MnF₂ (space group P4₂/nmc, no. 137) by HSE06 => sizes of the largest moments within atomic spheres (Mn) 4.32 μB; vs expt.: MnF2 (rutile, P42/mnm): ordered moment 5 μB (for Mn)
BiCrO₄ (space group P2₁/c, no. 14) by r2SCAN+U+rVV10 => hole mass within layers 2.7 m_e, hole density of states mass 3.7 m_e, effective density of valence states at 300 K 1.8e+20 per cm³, distance to the next valence band of its spin 0.00 eV, distance to the valence top of the other spin 1.56 eV